- gaseous RhBr(CO)3, name: bromotricarbonylrhodium: G0W0@ωB97X-D3(BJ)//ωB97X-D3(BJ) (remark: not checked against measurements) electron binding energy of occupied level 13, numbered downward from the highest with degenerate levels taken together 20.3 eV, electron binding energy of occupied level 14, numbered downward from the highest with degenerate levels taken together 22.8 eV, electron binding energy of occupied level 15, numbered downward from the highest with degenerate levels taken together 36.1 eV
- gaseous Ge(NMe2)3, name: tris(dimethylamido)germanium: G0W0@ωB97X-D3(BJ)//ωB97X-D3(BJ) (remark: not checked against measurements) electron binding energy of occupied level 13, numbered downward from the highest with degenerate levels taken together 19.8 eV, electron binding energy of occupied level 14, numbered downward from the highest with degenerate levels taken together 20.6 eV, electron binding energy of occupied level 15, numbered downward from the highest with degenerate levels taken together 22.7 eV, electron binding energy of occupied level 16, numbered downward from the highest with degenerate levels taken together 27.2 eV, electron binding energy of occupied level 17, numbered downward from the highest with degenerate levels taken together 27.7 eV
- gaseous Mo(CO)2(PH3), name: dicarbonyl(phosphine)molybdenum: G0W0@ωB97X-D3(BJ)//ωB97X-D3(BJ) (remark: not checked against measurements) electron binding energy of occupied level 13, numbered downward from the highest with degenerate levels taken together 32.6 eV
- gaseous GeCl3(NC4H8), name: trichloro(pyrrolidino)germane: G0W0@ωB97X-D3(BJ)//ωB97X-D3(BJ) electron binding energy of occupied level 13, numbered downward from the highest with degenerate levels taken together 15.5 eV, electron binding energy of occupied level 14, numbered downward from the highest with degenerate levels taken together 16.3 eV, electron binding energy of occupied level 15, numbered downward from the highest with degenerate levels taken together 17.0 eV, electron binding energy of occupied level 16, numbered downward from the highest with degenerate levels taken together 18.3 eV, electron binding energy of occupied level 17, numbered downward from the highest with degenerate levels taken together 19.8 eV